DFT results

* BaTiPb₂O₆ (space group F4̄3m): EV93 mean electronic relative permittivity 6.487, long-wavelength refractive index (mean over directions) 2.547, birefringence (extraordinary less ordinary index) 0.000
* La₄GeSi₃ (space group Pmm2), (001) in-plane biaxial strain of +0.75%: DFT (r2SCAN) volume 26.5 Å³/atom